First-principles data

## Ti3SiGe4 in P3m1, with the lattice vectors of Sn3SiGe4
GGA-PBE results
density of states within about 0.2 eV of the Fermi energy: 0.516 states/eV per atom
spin polarization around the Fermi energy: 21.59 %

## GaAl2 in C2/c, at 8 GPa
GGA-PBE results
density of states within about 0.2 eV of the Fermi energy: 0.359 states/eV per atom

## Pt3NiAl4 in R3, (0001) biaxial strain, ε_∥ = +1%, ε_⊥ = 0
DFT-LDA results
density of states within about 0.2 eV of the Fermi energy: 0.193 states/eV per atom
strain energy per atom: 3.863 meV atom⁻¹
average in-plane stress (σ_xx + σ_yy)/2 (tensile > 0): 4.447 GPa

## TiSnSe4, sheet, +1% biaxial strain in its plane
rSCAN results
remark: doubtful
density of states within about 0.2 eV of the Fermi energy: 0.182 states/eV per atom

## B2 AlCo in Pm-3m
GGA-PBEsol results
density of states within about 0.2 eV of the Fermi energy: 0.500 states/eV per atom
Fermi velocity averaged over the Fermi surface: 3.015 10⁵ m/s
Voigt–Reuss–Hill shear modulus: 117.5 GPa
isotropic Young's modulus in the Voigt–Reuss–Hill (VRH) scheme: 293.7 GPa
stiffness matrix element C11: 300.9 GPa
stiffness matrix element C12: 142.2 GPa
experimental value: Young's modulus 294 GPa (B2)

## ordered Hf0.5Zr0.5N in P4/mmm, (100) biaxial strain, ε = +3%
revPBE results
density of states within about 0.2 eV of the Fermi energy: 0.310 states/eV per atom
Fermi velocity averaged over the Fermi surface: 9.960 10⁵ m/s

## ZrHf3C3Sn in P3m1, at 6 GPa
AM05 results
density of states within about 0.2 eV of the Fermi energy: 0.473 states/eV per atom

## C15 ZrZn2 in Fd-3m, at 5 GPa
GGA-PBE results
density of states within about 0.2 eV of the Fermi energy: 1.238 states/eV per atom

## CoAuNi2Si4 in Pm, -1% biaxial strain in the (001) plane
DFT-LDA results
density of states within about 0.2 eV of the Fermi energy: 0.308 states/eV per atom

## In3AlN3Sb in Pmm2
BLYP results
density of states within about 0.2 eV of the Fermi energy: 0.147 states/eV per atom

## Fe5Pt3Ni2 in P2/m
GGA-PBE results
density of states within about 0.2 eV of the Fermi energy: 0.597 states/eV per atom
spin polarization around the Fermi energy: -30.67 %
max. atomic spin moment m_s: 2.718 μ_B

## Sc2ZrAs2Se2 in Pmmm
DFT-LDA results
density of states within about 0.2 eV of the Fermi energy: 0.401 states/eV per atom

## La2PdCuSb4 in P-4m2, +4.5% shear, axes [110] and [001]
GGA-PBEsol results
density of states within about 0.2 eV of the Fermi energy: 0.437 states/eV per atom
strain energy per atom: 4.753 meV atom⁻¹
shear stress: 1.438 GPa

## Sc2AlBi3 in P-6m2
r2SCAN meta-GGA results
density of states within about 0.2 eV of the Fermi energy: 0.286 states/eV per atom

## Fe2YSi2 in I4/mmm, on the lattice of Fe2ZrSi2
GGA-PBE results
density of states within about 0.2 eV of the Fermi energy: 0.960 states/eV per atom

## ZrTi2VSi4 in Pmm2, at 8 GPa
r2SCAN meta-GGA results
density of states within about 0.2 eV of the Fermi energy: 0.477 states/eV per atom